## 4H-carborundum (space group P63mc), defect pair of a vacant carbon site and a silicon-on-carbon antisite defect, on a hexagonal C lattice site and a quasi-cubic C lattice site, respectively, total spin moment 0 μB in the 0 charge state and 1 μB in the -1 charge state
DD-r2SCAN results
remark: such values missed their lab check
FWHM at 0 K of the luminescence from hole capture by a centre of charge -1: 0.40 eV

## monoclinic HfO2 (space group P21/c), Si on Hf's site next to W on Hf's site, net spin 1 μB at charge +1 and 2 μB at charge 0, in a metastable form at charge 0
HSE06 results
remark: such values missed their lab check
FWHM at 0 K of the luminescence from electron capture by a centre of charge +1: 0.54 eV